Computed values

| formula | system | method | remark | log10[uptake rate on W(110) / uptake rate on SiO$_2$] at 150 °C | log10[uptake rate on W(110) / uptake rate on SiO$_2$] at 250 °C | log10[uptake rate on W(110) / uptake rate on SiO$_2$] at 350 °C |
|---|---|---|---|---|---|---|
| W(110) (clean) vs. a-SiO$_2$ (4.1 OH nm⁻²) | initial uptake of tris(dimethylamino)silane after the inhibitor aniline (100 Pa; a full layer wherever it stays), precursor partial pressure 10 Pa | transition-state theory on optB88-vdW//r2SCAN+rVV10 (no better than guessing on published processes) | r2SCAN+rVV10 missed its lab check on sticking probabilities; first steps on ideal surfaces, not a film's selectivity; one patch of a glass that a learned potential made; the slab has a lower form; this approach missed its lab check on selectivity; uptake on W(110) is rough | -4.6 | -4.3 | -3.7 |